SrCuInSe3 [P21/m, #11], neutral Cu-site vacancy (VCu), 24-atom supercell, elemental reference states
functional: DFT-HSE06
remark: doubtful: it includes the strain energy of another functional's geometry
ΔE_f: 1.10 eV